Relaxed structures from a DFT study of Na on Si's site in GeSi3 (P-4m2)

They can include metastable forms and reference structures, such as a clean host or a free molecule. Learned potentials proposed many of the starting structures, and made any amorphous part.

A periodic cell (Ge12NaSi35, charge +3), relaxed in r2SCAN:
48
Lattice="-3.8855 -7.7711 -5.4926 3.8855 -7.7711 5.4926 -7.7711 3.8855 5.4926" pbc="T T T"
Si -6.354 -5.841 -2.409
Si -1.985 -11.661 -1.467
Si -5.832 -7.83 -1.363
Si -1.947 -7.842 -1.374
Si -5.826 -3.842 -1.377
Si -1.962 -3.828 -1.379
Ge -3.886 -11.635 -0.026
Ge -3.883 -7.755 0.017
Ge -7.8 -3.913 0.024
Ge -3.884 -3.896 0.019
Si -0.014 -9.77 1.443
Si -3.893 -9.716 1.372
Si -7.741 -5.846 1.403
Si -3.86 -5.825 1.399
Si -0.011 -5.841 1.403
Si -7.689 -1.93 1.361
Si -3.863 -1.944 1.389
Si -0.002 -1.896 1.41
Na -0.052 -13.471 1.654
Si -5.825 -9.719 2.71
Si -1.976 -9.71 2.726
Si -9.705 -5.817 2.687
Si -5.795 -5.811 2.719
Si -1.934 -5.833 2.745
Si -1.941 -1.954 2.732
Si -5.769 -1.947 2.759
Si -9.244 -1.953 3.057
Si -5.798 -11.654 4.047
Si -5.757 -7.775 4.034
Si 1.909 -7.773 4.046
Si -1.937 -7.777 4.069
Si -5.801 -3.897 4.079
Si -1.936 -3.89 4.07
Si -5.818 0.004 4.072
Ge -7.754 -7.481 5.216
Ge -3.864 -7.76 5.48
Ge -0.004 -7.809 5.466
Ge -7.738 -3.905 5.476
Ge -3.866 -3.894 5.479
Ge -7.752 -0.01 5.477
Ge -3.916 -0.022 5.526
Si -0.063 -5.837 6.807
Si -3.893 -5.831 6.863
Si -3.888 -1.976 6.891
Si -5.815 -5.844 8.195
Si -1.967 -5.844 8.213
Si -5.829 -1.956 8.204
Ge -3.88 -4.05 10.806

A periodic cell (Ge12NaSi35, charge +1, net moment 2 μB), relaxed in HSE06:
48
Lattice="-3.8855 -7.7711 -5.4926 3.8855 -7.7711 5.4926 -7.7711 3.8855 5.4926" pbc="T T T"
Na -3.519 -5.834 -3.505
Si -6.156 -5.832 -2.611
Si -1.996 -11.662 -1.47
Si -5.874 -7.793 -1.394
Si -5.876 -3.865 -1.392
Si -1.92 -7.835 -1.335
Si -1.936 -3.808 -1.335
Ge -3.91 -7.752 -0.015
Ge -7.818 -3.889 -0.002
Ge -3.915 -3.891 -0.003
Si -3.903 -9.716 1.348
Si -7.691 -1.925 1.342
Si -0.017 -9.868 1.424
Si -7.768 -5.834 1.377
Si -3.89 -5.827 1.389
Si -0.025 -5.83 1.368
Si -3.855 -1.94 1.376
Si 0.02 -1.79 1.419
Si -5.841 -9.715 2.68
Si -1.981 -9.732 2.714
Si -9.692 -5.794 2.721
Si -5.834 -5.816 2.714
Si -1.949 -5.831 2.725
Si 1.906 -5.834 2.695
Si -5.784 -1.941 2.716
Si -1.933 -1.926 2.72
Si -8.939 -1.928 3.282
Si -5.832 -11.646 4.025
Si -5.831 -7.784 4.025
Si -1.955 -7.784 4.048
Si 1.876 -7.772 4.027
Si -1.953 -3.88 4.047
Si -5.843 -3.889 4.061
Si -5.848 0.007 4.052
Ge -7.804 -7.823 5.341
Ge -3.904 -7.765 5.443
Ge -0.029 -7.791 5.461
Ge -7.746 -3.967 5.524
Ge -3.898 -3.884 5.452
Ge -0.024 -3.878 5.451
Ge -3.932 -0.014 5.492
Ge -7.753 0.085 5.516
Si -3.921 -5.832 6.84
Si -0.098 -5.831 6.823
Si -3.92 -1.962 6.867
Si -5.834 -5.859 8.198
Si -2.003 -5.836 8.193
Ge -3.922 -3.838 10.825

A periodic cell (Ge12NaSi35, charge -3), relaxed in HSE06:
48
Lattice="-3.8855 -7.7711 -5.4926 3.8855 -7.7711 5.4926 -7.7711 3.8855 5.4926" pbc="T T T"
Si -1.964 -9.715 -2.731
Si -5.807 -5.894 -2.75
Si -1.972 -5.861 -2.71
Si -1.999 -11.705 -1.447
Si -5.854 -7.781 -1.382
Si -1.894 -7.777 -1.38
Si -5.893 -3.995 -1.365
Si -1.871 -3.967 -1.372
Ge -3.87 -7.801 -0.001
Ge -3.868 -3.889 -0.036
Ge -0.026 -15.29 0.077
Ge -7.767 -7.813 0.055
Ge -0.012 -7.703 0.1
Ge -7.808 -3.886 0.063
Ge 0.008 -3.774 0.094
Na 0.015 -12.709 1.025
Si -3.889 -9.75 1.415
Si -7.766 -5.854 1.444
Si -3.864 -5.823 1.368
Si -3.84 -1.979 1.423
Si 0.025 -1.763 1.365
Si -0.029 -9.69 1.459
Si -0.002 -5.737 1.464
Si -7.778 -1.979 1.535
Si -5.818 -9.828 2.783
Si -1.971 -9.787 2.816
Si 1.907 -9.804 2.777
Si -5.784 -5.87 2.756
Si -1.957 -5.859 2.783
Si 1.922 -5.924 2.809
Si -5.782 -1.986 2.781
Si -1.888 -1.95 2.757
Si -5.889 -11.765 4.137
Si 1.997 -7.884 4.117
Si -5.764 -7.848 4.06
Si -1.942 -7.821 4.137
Si -5.854 -3.927 4.13
Si -1.936 -3.908 4.115
Si -5.838 -0.045 4.137
Ge -7.769 -6.741 4.736
Ge 0.04 -7.802 5.513
Ge 0.008 -3.957 5.544
Ge -3.896 -3.918 5.528
Ge -3.885 -7.841 5.56
Si -3.928 -5.875 6.924
Si -0.004 -5.895 6.973
Si -3.905 -1.988 6.952
Si -1.967 -5.899 8.248

A periodic cell (Ge12NaSi35, charge +3), relaxed in HSE06:
48
Lattice="-3.8855 -7.7711 -5.4926 3.8855 -7.7711 5.4926 -7.7711 3.8855 5.4926" pbc="T T T"
Si -6.406 -5.856 -2.406
Si -2.003 -11.66 -1.467
Si -1.951 -7.851 -1.362
Si -5.836 -7.84 -1.366
Si -5.839 -3.843 -1.38
Si -1.959 -3.82 -1.375
Ge -3.898 -11.629 -0.019
Ge -3.891 -7.742 0.022
Ge -7.816 -3.917 0.02
Ge -3.891 -3.897 0.017
Si -3.899 -9.709 1.371
Si -7.742 -5.843 1.402
Si -3.866 -5.819 1.405
Si -0.012 -5.837 1.4
Si -7.656 -1.932 1.351
Si -3.856 -1.94 1.384
Si -0.001 -1.848 1.394
Si -0.007 -9.775 1.455
Na -0.012 -13.218 1.923
Si -5.827 -9.714 2.712
Si -1.982 -9.704 2.725
Si -9.706 -5.815 2.686
Si -5.802 -5.804 2.723
Si -1.936 -5.831 2.743
Si -1.933 -1.96 2.725
Si -5.753 -1.94 2.763
Si -9.156 -1.961 3.101
Si -5.748 -7.771 4.029
Si -5.839 -11.626 4.079
Si -1.941 -7.771 4.071
Si 1.921 -7.742 4.077
Si -5.796 -3.892 4.079
Si -1.939 -3.893 4.07
Si -5.82 0.013 4.074
Ge -7.759 -7.509 5.209
Ge -3.865 -7.752 5.488
Ge -0.012 -7.8 5.47
Ge -7.732 -3.907 5.476
Ge -3.867 -3.886 5.479
Ge -7.747 0.009 5.488
Ge -3.92 -0.015 5.526
Si -0.114 -5.83 6.812
Si -3.898 -5.82 6.865
Si -3.889 -1.969 6.889
Si -5.805 -5.816 8.218
Si -2.003 -5.817 8.249
Si -5.834 -1.95 8.2
Ge -3.896 -3.838 10.93

A periodic cell (Ge12NaSi35, net moment 1 μB), relaxed in HSE06:
48
Lattice="-3.8855 -7.7711 -5.4926 3.8855 -7.7711 5.4926 -7.7711 3.8855 5.4926" pbc="T T T"
Na -3.496 -5.801 -3.539
Si -6.122 -5.835 -2.633
Si -1.97 -11.648 -1.443
Si -5.876 -7.792 -1.4
Si -5.882 -3.871 -1.401
Si -1.92 -7.838 -1.332
Si -1.922 -3.809 -1.335
Ge -3.915 -7.755 -0.006
Ge -7.828 -3.893 -0.006
Ge -3.912 -3.889 -0.011
Ge 0.021 -7.825 0.055
Ge 0.022 -3.822 0.051
Si -7.701 -1.929 1.343
Si -0.022 -9.814 1.402
Si -3.921 -9.716 1.372
Si -7.773 -5.832 1.388
Si -3.891 -5.819 1.39
Si -0.02 -5.826 1.386
Si -3.855 -1.94 1.377
Si 0.02 -1.833 1.394
Si -5.857 -9.714 2.721
Si -1.979 -9.724 2.718
Si 1.917 -9.735 2.715
Si -9.711 -5.807 2.727
Si -5.83 -5.819 2.725
Si -1.952 -5.83 2.738
Si 1.903 -5.835 2.733
Si -5.788 -1.939 2.717
Si -1.927 -1.935 2.72
Si -8.95 -1.935 3.284
Si -5.877 -11.659 4.057
Si -5.868 -7.765 4.05
Si -1.968 -7.785 4.062
Si 1.91 -7.788 4.051
Si -5.85 -3.883 4.068
Si -1.961 -3.878 4.062
Si -5.852 0.006 4.06
Ge -7.814 -7.804 5.417
Ge 3.835 -7.707 5.431
Ge -3.924 -7.759 5.454
Ge -0.022 -7.789 5.457
Ge -3.908 -3.882 5.471
Ge -0.021 -3.876 5.46
Ge -3.929 -0.017 5.5
Si -0.093 -5.836 6.828
Si -3.927 -5.832 6.86
Si -3.928 -1.958 6.889
Si -1.995 -5.827 8.207

A periodic cell (Ge12NaSi35, charge +2, net moment 1 μB), relaxed in DD-RSH-CAM:
48
Lattice="-3.8855 -7.7711 -5.4926 3.8855 -7.7711 5.4926 -7.7711 3.8855 5.4926" pbc="T T T"
Na -3.753 -5.711 -3.341
Si -6.375 -5.812 -2.452
Si -1.975 -11.662 -1.461
Si -5.844 -7.801 -1.389
Si -1.927 -7.835 -1.362
Si -5.84 -3.821 -1.397
Si -1.951 -3.803 -1.37
Ge -3.889 -7.73 0.003
Ge -7.819 -3.907 -0.008
Ge -3.896 -3.884 0.014
Si -7.647 -1.929 1.347
Si -0.019 -9.826 1.438
Si -3.9 -9.699 1.361
Si -7.746 -5.839 1.387
Si -3.882 -5.814 1.413
Si -0.018 -5.825 1.382
Si -3.837 -1.926 1.385
Si 0.024 -1.796 1.408
Si -5.831 -9.704 2.692
Si -1.979 -9.687 2.715
Si -9.685 -5.809 2.705
Si -5.824 -5.818 2.732
Si -1.938 -5.812 2.733
Si -5.751 -1.942 2.728
Si -1.917 -1.929 2.717
Si -9.006 -1.931 3.203
Si -5.849 -11.623 4.046
Si -5.805 -7.786 4.043
Si -5.839 0.013 4.046
Si -1.947 -7.752 4.06
Si 1.908 -7.738 4.052
Si -5.824 -3.886 4.06
Si -1.946 -3.871 4.057
Ge -7.794 -11.546 5.413
Ge -7.781 -7.77 5.357
Ge -3.886 -7.754 5.468
Ge -0.016 -7.781 5.468
Ge -7.742 -3.931 5.498
Ge -3.889 -3.877 5.462
Ge -0.011 -3.85 5.453
Ge -3.931 -0.013 5.5
Ge -7.755 0.056 5.491
Si -0.136 -5.808 6.819
Si -3.931 -5.817 6.856
Si -3.905 -1.962 6.883
Si -5.834 -5.815 8.212
Si -2.034 -5.815 8.22
Si -5.854 -1.937 8.189

A periodic cell (Ge12NaSi35, net moment 1 μB), relaxed in DD-RSH-CAM:
48
Lattice="-3.8855 -7.7711 -5.4926 3.8855 -7.7711 5.4926 -7.7711 3.8855 5.4926" pbc="T T T"
Na -3.311 -5.875 -3.654
Si -5.868 -5.827 -2.773
Si -2.009 -11.65 -1.469
Si -5.905 -7.72 -1.423
Si -5.916 -3.931 -1.42
Si -1.939 -7.825 -1.334
Si -1.986 -3.797 -1.345
Ge 0.003 -7.876 0.046
Ge -3.944 -7.75 -0.023
Ge -7.823 -3.879 0.004
Ge -3.963 -3.875 -0.007
Ge -0.016 -3.815 0.009
Si -0.047 -9.892 1.428
Si -3.904 -9.71 1.356
Si -7.787 -5.836 1.381
Si -3.891 -5.818 1.386
Si -0.043 -5.84 1.368
Si -7.706 -1.92 1.377
Si -3.856 -1.941 1.395
Si -0.006 -1.784 1.418
Si -1.997 -9.752 2.747
Si -5.846 -9.713 2.683
Si -9.714 -5.789 2.72
Si -5.838 -5.806 2.703
Si -1.958 -5.829 2.739
Si 1.885 -5.83 2.703
Si -5.788 -1.933 2.729
Si -1.944 -1.902 2.75
Si -8.887 -1.906 3.362
Si -5.833 -11.655 4.013
Si -5.838 -7.769 4.013
Si 1.848 -7.779 4.019
Si -1.957 -7.787 4.06
Si -5.862 -3.888 4.063
Si -1.952 -3.871 4.058
Si -5.86 0.016 4.059
Ge -7.806 -7.83 5.334
Ge -3.915 -7.763 5.455
Ge -0.035 -7.773 5.494
Ge -3.911 -3.883 5.458
Ge -0.026 -3.901 5.484
Ge -3.93 -0.025 5.494
Si -3.922 -5.827 6.86
Si -0.015 -5.833 6.904
Si -3.937 -1.963 6.886
Si -5.86 -5.852 8.189
Si -1.979 -5.839 8.179
Ge -3.933 -3.879 10.794

A periodic cell (Ge12NaSi35, charge -1), relaxed in DD-RSH-CAM:
48
Lattice="-3.8855 -7.7711 -5.4926 3.8855 -7.7711 5.4926 -7.7711 3.8855 5.4926" pbc="T T T"
Na -3.17 -5.818 -3.393
Si -5.84 -5.846 -2.815
Si -1.956 -9.654 -2.725
Si -2.003 -11.663 -1.467
Si -5.926 -7.708 -1.415
Si -5.931 -3.967 -1.418
Si -1.924 -7.815 -1.317
Si -1.957 -3.822 -1.325
Ge -3.943 -7.756 -0.03
Ge -7.841 -3.865 -0.009
Ge -3.963 -3.867 -0.011
Ge -0.014 -7.948 0.086
Ge -0.028 -3.731 0.058
Si -3.9 -9.718 1.346
Si -0.047 -5.842 1.337
Si -0.034 -9.995 1.445
Si -7.825 -5.818 1.384
Si -3.908 -5.819 1.384
Si -7.765 -1.91 1.367
Si -3.877 -1.937 1.411
Si 0.002 -1.675 1.437
Si 1.912 -9.762 2.734
Si -5.84 -9.713 2.668
Si -5.865 -5.798 2.698
Si -1.957 -5.828 2.723
Si 1.862 -5.832 2.689
Si -5.849 -1.919 2.721
Si -1.948 -1.878 2.746
Si -1.993 -9.786 2.75
Si -8.629 -1.916 3.543
Si -5.869 -11.639 4.018
Si -5.87 -7.77 4
Si -1.959 -7.792 4.041
Si 1.859 -7.761 4.031
Si -1.962 -3.866 4.043
Si -5.906 -3.88 4.059
Si -5.897 0.031 4.07
Ge -7.83 -11.417 5.364
Ge -7.811 -8.04 5.364
Ge -3.93 -7.773 5.424
Ge -3.935 -3.886 5.441
Ge -0.043 -7.776 5.49
Ge -0.032 -3.91 5.471
Ge -3.952 -0.014 5.498
Si -3.94 -5.836 6.851
Si -0.035 -5.835 6.909
Si -3.947 -1.967 6.879
Si -2.001 -5.83 8.187

A periodic cell (Ge12NaSi35, charge -2, net moment 1 μB), relaxed in DD-RSH-CAM:
48
Lattice="-3.8855 -7.7711 -5.4926 3.8855 -7.7711 5.4926 -7.7711 3.8855 5.4926" pbc="T T T"
Si -5.799 -5.922 -2.791
Si -1.943 -9.735 -2.712
Si -1.996 -11.71 -1.416
Si -5.861 -7.782 -1.39
Si -1.905 -7.797 -1.383
Si -5.868 -4.012 -1.406
Si -1.913 -3.959 -1.428
Ge -3.881 -7.789 -0.005
Ge -3.872 -3.893 -0.046
Ge -0.022 -3.808 0.048
Ge 0.007 -15.417 0.092
Ge -0.011 -7.704 0.093
Ge -7.764 -3.904 0.052
Na 0.015 -12.729 0.993
Si -3.888 -9.736 1.416
Si -3.858 -5.819 1.37
Si -3.839 -1.98 1.418
Si 0.02 -1.836 1.426
Si -0.026 -9.678 1.491
Si -7.756 -5.855 1.455
Si -0.011 -5.74 1.469
Si -7.744 -1.984 1.512
Si -9.712 -2.02 2.735
Si -5.82 -9.8 2.777
Si -1.977 -9.785 2.817
Si 1.917 -9.762 2.791
Si -5.771 -5.858 2.751
Si -1.96 -5.861 2.786
Si 1.925 -5.897 2.806
Si -5.772 -1.98 2.783
Si -1.911 -1.965 2.777
Si -5.847 -11.722 4.141
Si -5.758 -7.828 4.056
Si -1.953 -7.819 4.132
Si 1.967 -7.827 4.147
Si -5.851 -3.922 4.124
Si -1.94 -3.919 4.119
Si -5.842 -0.031 4.128
Ge -7.761 -6.731 4.76
Ge 0.008 -7.786 5.536
Ge -3.898 -3.908 5.531
Ge -3.889 -0.033 5.546
Ge -3.887 -7.826 5.568
Ge -0.004 -3.948 5.558
Si -3.933 -5.856 6.933
Si -0.027 -5.878 6.998
Si -3.907 -1.977 6.953
Si -1.991 -5.874 8.265

A periodic cell (Ge12NaSi35, charge -3), relaxed in DD-RSH-CAM:
48
Lattice="-3.8855 -7.7711 -5.4926 3.8855 -7.7711 5.4926 -7.7711 3.8855 5.4926" pbc="T T T"
Si -5.792 -5.9 -2.761
Si -1.961 -9.716 -2.731
Si -1.987 -5.865 -2.719
Si -1.997 -11.71 -1.451
Si -5.851 -7.782 -1.389
Si -1.895 -7.778 -1.387
Si -5.892 -4.003 -1.375
Si -1.872 -3.972 -1.38
Ge -3.87 -7.8 -0.001
Ge -3.868 -3.887 -0.038
Ge -0.027 -15.273 0.087
Ge -7.765 -7.811 0.052
Ge -0.012 -7.701 0.1
Ge -7.807 -3.885 0.062
Ge 0.006 -3.768 0.094
Na 0.016 -12.694 1.023
Si -3.891 -9.749 1.422
Si -7.764 -5.853 1.447
Si -3.865 -5.822 1.372
Si -3.84 -1.979 1.428
Si 0.028 -1.754 1.37
Si -0.031 -9.689 1.466
Si -0.003 -5.733 1.47
Si -7.784 -1.98 1.542
Si -5.822 -9.834 2.785
Si -1.972 -9.791 2.818
Si 1.906 -9.807 2.779
Si -5.784 -5.872 2.758
Si -1.96 -5.862 2.784
Si 1.923 -5.93 2.811
Si -5.784 -1.986 2.78
Si -1.885 -1.952 2.754
Si -5.893 -11.767 4.139
Si -5.766 -7.853 4.058
Si 2.001 -7.887 4.116
Si -1.943 -7.823 4.134
Si -5.854 -3.927 4.124
Si -1.932 -3.909 4.11
Si -5.839 -0.045 4.132
Ge -7.769 -6.733 4.734
Ge 0.042 -7.801 5.513
Ge 0.01 -3.957 5.547
Ge -3.895 -3.918 5.527
Ge -3.887 -7.841 5.563
Si -3.928 -5.874 6.93
Si 0 -5.896 6.98
Si -3.907 -1.987 6.956
Si -1.965 -5.899 8.249

A periodic cell (Ge12NaSi35, charge +3), relaxed in DD-RSH-CAM:
48
Lattice="-3.8855 -7.7711 -5.4926 3.8855 -7.7711 5.4926 -7.7711 3.8855 5.4926" pbc="T T T"
Si -6.401 -5.856 -2.41
Si -2.002 -11.662 -1.472
Si -1.953 -7.852 -1.368
Si -5.833 -7.839 -1.373
Si -5.836 -3.843 -1.388
Si -1.961 -3.819 -1.381
Ge -3.896 -11.629 -0.02
Ge -3.89 -7.741 0.023
Ge -7.813 -3.919 0.019
Ge -3.892 -3.896 0.018
Si -3.9 -9.708 1.375
Si -7.74 -5.845 1.407
Si -3.866 -5.817 1.412
Si -0.014 -5.835 1.403
Si -7.659 -1.932 1.354
Si -3.857 -1.941 1.392
Si 0 -1.844 1.399
Si -0.008 -9.779 1.462
Na -0.012 -13.219 1.928
Si -5.827 -9.715 2.712
Si -1.983 -9.703 2.724
Si -9.705 -5.817 2.684
Si -5.802 -5.804 2.725
Si -1.935 -5.831 2.743
Si -1.931 -1.96 2.724
Si -5.755 -1.939 2.764
Si -9.161 -1.961 3.099
Si -5.747 -7.773 4.026
Si -5.839 -11.625 4.076
Si -1.942 -7.771 4.065
Si 1.922 -7.741 4.073
Si -5.799 -3.891 4.075
Si -1.939 -3.892 4.065
Si -5.82 0.014 4.07
Ge -7.758 -7.518 5.214
Ge -7.781 -11.601 5.441
Ge -3.864 -7.751 5.488
Ge -0.013 -7.803 5.469
Ge -7.735 -3.91 5.478
Ge -3.867 -3.886 5.478
Ge -7.75 0.013 5.488
Ge -3.917 -0.017 5.525
Si -0.114 -5.831 6.814
Si -3.898 -5.818 6.872
Si -3.89 -1.97 6.895
Si -5.805 -5.815 8.219
Si -2.002 -5.816 8.249
Si -5.836 -1.951 8.2

A periodic cell (Ge12NaSi35, net moment 1 μB), relaxed in DD-RSH-CAM:
48
Lattice="-3.8855 -7.7711 -5.4926 3.8855 -7.7711 5.4926 -7.7711 3.8855 5.4926" pbc="T T T"
Na -3.488 -5.8 -3.528
Si -6.111 -5.836 -2.644
Si -1.968 -11.648 -1.447
Si -5.874 -7.79 -1.408
Si -5.88 -3.875 -1.41
Si -1.921 -7.84 -1.337
Si -1.924 -3.807 -1.34
Ge -3.916 -7.754 -0.006
Ge -7.827 -3.895 -0.008
Ge -3.913 -3.888 -0.011
Ge 0.02 -7.827 0.056
Ge 0.021 -3.82 0.051
Si -7.705 -1.928 1.345
Si -0.025 -9.82 1.406
Si -3.922 -9.715 1.378
Si -7.773 -5.833 1.391
Si -3.891 -5.818 1.396
Si -0.02 -5.826 1.39
Si -3.857 -1.94 1.383
Si 0.019 -1.826 1.397
Si -5.858 -9.714 2.722
Si -1.981 -9.724 2.718
Si 1.915 -9.734 2.713
Si -9.712 -5.809 2.725
Si -5.83 -5.819 2.725
Si -1.952 -5.83 2.739
Si 1.903 -5.835 2.734
Si -5.792 -1.939 2.717
Si -1.927 -1.936 2.719
Si -8.942 -1.935 3.294
Si -5.87 -7.766 4.046
Si 1.911 -7.788 4.047
Si -5.88 -11.658 4.054
Si -1.969 -7.785 4.057
Si -5.853 -3.883 4.062
Si -1.961 -3.877 4.057
Si -5.853 0.007 4.054
Ge -7.814 -7.816 5.423
Ge 3.834 -7.694 5.437
Ge -3.925 -7.757 5.453
Ge -0.022 -7.791 5.457
Ge -3.909 -3.881 5.47
Ge -0.02 -3.875 5.46
Ge -3.928 -0.018 5.498
Si -0.092 -5.836 6.83
Si -3.927 -5.83 6.866
Si -3.929 -1.958 6.894
Si -1.994 -5.825 8.207

A periodic cell (Ge12NaSi35, charge +1), relaxed in HSE06:
48
Lattice="-3.8855 -7.7711 -5.4926 3.8855 -7.7711 5.4926 -7.7711 3.8855 5.4926" pbc="T T T"
Na -3.533 -5.836 -3.472
Si -6.162 -5.825 -2.604
Si -1.993 -11.665 -1.471
Si -5.871 -7.791 -1.395
Si -5.877 -3.86 -1.389
Si -1.922 -7.836 -1.342
Si -1.948 -3.808 -1.344
Ge -3.907 -7.752 -0.015
Ge -7.821 -3.89 -0.002
Ge -3.917 -3.89 0
Si -3.903 -9.716 1.347
Si -7.684 -1.925 1.347
Si -0.019 -9.867 1.416
Si -7.766 -5.836 1.374
Si -3.889 -5.828 1.39
Si -0.026 -5.833 1.364
Si -3.849 -1.939 1.374
Si 0.022 -1.793 1.407
Si -5.841 -9.717 2.678
Si -1.978 -9.73 2.713
Si -9.692 -5.798 2.715
Si -5.833 -5.82 2.716
Si -1.947 -5.829 2.726
Si 1.904 -5.835 2.691
Si -5.776 -1.943 2.712
Si -1.927 -1.924 2.717
Si -8.927 -1.926 3.29
Si -5.836 -11.645 4.028
Si -5.832 -7.79 4.028
Si 1.878 -7.771 4.028
Si -1.95 -3.877 4.048
Si -1.956 -7.782 4.05
Si -5.839 -3.889 4.06
Si -5.848 0.004 4.052
Ge -7.804 -7.836 5.349
Ge -3.905 -7.765 5.446
Ge -0.028 -7.788 5.462
Ge -7.749 -3.965 5.514
Ge -3.896 -3.887 5.452
Ge -0.021 -3.878 5.45
Ge -3.931 -0.014 5.49
Ge -7.761 0.075 5.503
Si -3.921 -5.832 6.841
Si -0.1 -5.828 6.825
Si -3.921 -1.964 6.864
Si -5.838 -5.853 8.196
Si -2.006 -5.835 8.196
Ge -3.922 -3.821 10.834

A periodic cell (Ge12NaSi35, charge +1, net moment 2 μB), relaxed in DD-RSH-CAM:
48
Lattice="-3.8855 -7.7711 -5.4926 3.8855 -7.7711 5.4926 -7.7711 3.8855 5.4926" pbc="T T T"
Na -3.527 -5.836 -3.488
Si -6.153 -5.835 -2.62
Si -1.985 -11.662 -1.474
Si -5.87 -7.791 -1.4
Si -5.879 -3.872 -1.399
Si -1.919 -7.839 -1.344
Si -1.934 -3.802 -1.341
Ge 0.022 -7.855 0.032
Ge -3.906 -7.751 -0.014
Ge -7.822 -3.888 -0.001
Ge -3.915 -3.883 -0.005
Ge 0.018 -3.801 0.026
Si -7.698 -1.922 1.349
Si -0.024 -9.878 1.42
Si -3.895 -9.718 1.352
Si -7.773 -5.836 1.38
Si -3.89 -5.822 1.391
Si -0.026 -5.832 1.371
Si -3.852 -1.939 1.388
Si 0.021 -1.78 1.414
Si -5.831 -9.716 2.682
Si -1.976 -9.732 2.72
Si -9.698 -5.797 2.718
Si -5.834 -5.819 2.709
Si -1.949 -5.828 2.724
Si 1.9 -5.833 2.696
Si -5.787 -1.936 2.718
Si -1.926 -1.926 2.72
Si -8.94 -1.927 3.289
Si -5.835 -11.649 4.019
Si -5.832 -7.784 4.022
Si -1.959 -7.78 4.044
Si 1.884 -7.772 4.019
Si -1.956 -3.879 4.045
Si -5.85 -3.891 4.05
Si -5.845 0.013 4.052
Ge -7.799 -7.843 5.35
Ge -3.907 -7.759 5.448
Ge -0.018 -3.878 5.445
Ge -0.025 -7.799 5.454
Ge -3.906 -3.882 5.45
Ge -3.926 -0.023 5.498
Si -0.095 -5.835 6.816
Si -3.927 -5.824 6.851
Si -3.918 -1.969 6.885
Si -5.847 -5.858 8.195
Si -1.998 -5.837 8.186
Ge -3.92 -3.818 10.831

A periodic cell (Ge12NaSi35, charge -2, atomic moments summing to 0.5 μB), relaxed in r2SCAN with forces of up to 0.10 eV/Å left:
48
Lattice="-3.8855 -7.7711 -5.4926 3.8855 -7.7711 5.4926 -7.7711 3.8855 5.4926" pbc="T T T"
Na -3.898 -6.66 -4.505
Si -5.845 -5.748 -2.761
Si -1.919 -9.646 -2.695
Si -1.93 -11.6 -1.381
Si -5.842 -7.679 -1.413
Si -1.903 -7.662 -1.412
Si -5.859 -3.872 -1.372
Si -1.914 -3.879 -1.367
Ge -3.885 -11.633 0.027
Ge -7.754 -7.75 0.036
Ge -3.871 -7.726 -0.016
Ge -3.875 -3.865 0.02
Ge -0.03 -11.746 0.063
Ge -0.018 -7.835 0.053
Ge 0 -3.94 0.078
Ge -7.757 -3.825 0.085
Si -0.03 -9.81 1.42
Si -3.883 -9.666 1.405
Si -7.754 -5.807 1.445
Si -3.881 -5.805 1.43
Si -3.842 -1.925 1.425
Si -0.004 -5.902 1.453
Si 0.028 -1.982 1.482
Si -7.748 -1.904 1.522
Si -9.725 -1.854 2.729
Si -1.958 -9.688 2.781
Si 1.893 -9.716 2.772
Si -5.822 -9.634 2.768
Si -5.808 -5.792 2.794
Si -1.944 -5.813 2.797
Si 1.933 -5.782 2.784
Si -5.776 -1.903 2.788
Si -1.92 -1.897 2.792
Si -5.757 -11.592 4.065
Si -1.95 -7.752 4.14
Si 1.887 -7.753 4.062
Si -5.851 -7.729 4.15
Si -5.836 -3.86 4.129
Si -1.946 -3.851 4.121
Si -5.828 0.048 4.126
Ge -7.761 2.873 4.772
Ge 0.012 -7.744 5.531
Ge -3.892 -3.878 5.531
Ge -3.891 -7.766 5.556
Si -3.92 -5.81 6.943
Si -0.008 -5.812 6.93
Si -3.896 -1.922 6.929
Si -1.948 -5.785 8.243
